Computed values

We ran r²SCAN on ordered Zr0.75Ti0.25Fe2 [R3m] and found that its mean atomic volume is 14.5 A^3/atom. We ran r2SCAN+DMFT at 600 K with a fixed double counting on CaCo2Si2 [I4/mmm] and found that its magnetic-ion PDOS normalized to the total DOS at the poorer DMFT gap edge (0 when the gap is absent or determined by a wide band) is 0.00 %. When CrNiP [Pnma] is calculated with r²SCAN, the mean atomic volume is 11.8 A^3/atom. We ran r²SCAN on Al2Nb3 [P4/mbm] and found that its density is 6.46 g/cm³, its E_compound − E_competing phases is 36 meV/atom, its cohesive energy of the solid is 5.63 eV per atom and its DOS at E_F is 0.37 per eV per atom. We ran r²SCAN on the (0001) surface of ZnSn(BO3)2 [R-3] (remark: may be polar) and found that its specific surface energy is 2.23 J/m^2. We ran r2SCAN+U on FeAlTiO5 [C2/m] and found that its mean atomic volume is 10.9 A^3/atom. We ran r2SCAN0 on NaRaP3O9·3H2O [P-1] and found that its theoretical band gap is 8.28 eV. When S3Sc2 [R-3c] is calculated with r²SCAN, the formation energy is -2.16 eV per atom. Experimentally, S3Sc2 (Fddd) has a formation enthalpy of -1171.5 kJ/mol (298 K). We ran r²SCAN on Cu4Sc5Zr [P4mm] (remark: the magnetic order is undecided) and found that its net magnetization is 0.08 Bohr magnetons per atom. When ordered AgAlTe1.5S0.5 [C2] is calculated with r2SCAN+rVV10, the shear modulus μ is 17 GPa and the elastic modulus (E) is 46 GPa. When ordered Mg0.125Zn0.875Se [F-43m] is calculated with HSE, the mean atomic volume is 23.6 A^3/atom. We ran r²SCAN on a (010)-oriented AlNi3Sc3 surface [Cmcm] (nonmagnetic calculation) and found that its E_vac − E_F is 2.71 eV.